Computed values

When tetragonal CoRu3Sn8 (P422, No. 89) is calculated with MACE-MPA-0 (machine-learned potential), the Voigt–Reuss–Hill shear modulus is 50.63 GPa, the Young's modulus E in the Hill approximation is 132.7 GPa, the elastic constant C11 is 203.8 GPa, the elastic constant C12 is 80.27 GPa, the elastic constant C13 is 74.99 GPa and the elastic constant C33 is 183.8 GPa.